Calculated properties

crystal, symmetry, system, method, calculated bandgap energy [eV], lab value
high-temperature hexagonal barium aluminate, -, "+1.5% uniaxial strain along [1-100], other dimensions held", B3LYP+SOC, 5.82, unstrained BaAl2O4 (P63): band gap 5.8 eV (approximate)
CsYS2, #194, -, HSE06, 3.18, -
half-Heusler HfNiPb, -, -, AM05, 0.27, -
Na3AsSe4, #121, on the lattice of Na3SbSe4, DSH, 3.48, -
CuHg2InS4, #8, on the lattice of CuHg2InSe4, PBEsol, 0.00, -
AuAlS2, #13, "+2.25% uniaxial strain along [001], other dimensions held", r²SCAN+rVV10, 1.02, -
Cu2CdSiS2Te2, #5, +1% uniaxial strain along [001], BEEF-vdW, 0.53, -
Rh2ZnAl, #123, -, r²SCAN+D3(BJ), 0.00, -